Compound	System	Method	Remark	Result
α-cristobalite SiO₂(101) surface with 4.9 single silanol groups/nm²	reaction O-InMe2* + H2Se → O-InMe(SeH)* + CH4 (co-reactant's ligand exchange; following O-H* + InMe3 → O-InMe2* + CH4; the grafted In is bonded to one O and one OH of the surface), 1.63 nm² supercell	HSE06-D3(BJ)//r²SCAN+rVV10 with a CCSD(T) cluster correction	r2SCAN+rVV10 missed its lab check on barriers	transition-state energy above the adsorbed reactants 0.94 eV; ETS relative to the separated reactants 0.51 eV; backward activation energy from the adsorbed product complex 2.08 eV
Si(100)-2×1 with the dangling bond of every dimer atom saturated by one F	etch step (*Si)2(*SiF)SiF + NF3(g) → (*Si)(*SiF)SiF2 + *Si(NF2) (NF3 breaking the Si-Si back bond), 1.18 nm² surface cell	HSE06-D3(BJ)//r²SCAN+rVV10	r2SCAN+rVV10 missed its lab check on barriers; a lower path may exist; other bonds change too	intrinsic activation barrier (referenced to the adsorbed reactants) 0.87 eV; barrier height relative to the separated reactants 0.75 eV; reverse barrier 2.21 eV; ΔE‡_overall (maximum of Ej − Ei with state j after state i) 0.87 eV
β-phase Si₃N₄(0001) at coverages of 6.0 NH₂ nm⁻² and 6.0 NH nm⁻²	reaction N-H* + SiH2(NMe2)2 → N-SiH2(NMe2)* + HNMe2 (first ligand exchange), 1.50 nm² supercell	RPBE//r²SCAN+rVV10	r2SCAN+rVV10 missed its lab check on barriers; a higher saddle may lie on the way	transition-state energy above the adsorbed reactants 1.39 eV; ETS relative to the separated reactants 1.85 eV; backward activation energy from the adsorbed product complex 1.55 eV; overall activation energy (maximum energy increase from any state to any later state, including desorption) 1.85 eV
slab of Ge(111) whose top-layer atoms are each capped with one H	etch step (*Ge)Si(OH)3 + H2O(g) → *GeH + Si(OH)4(g) (H2O breaking the last Si-Ge back bond), 1.25 nm² surface cell	HSE06-D3(BJ)//r²SCAN+rVV10	r2SCAN+rVV10 missed its lab check on barriers	intrinsic activation barrier (referenced to the adsorbed reactants) 1.23 eV; barrier height relative to the separated reactants 0.75 eV; backward barrier from the surface-bound products 1.50 eV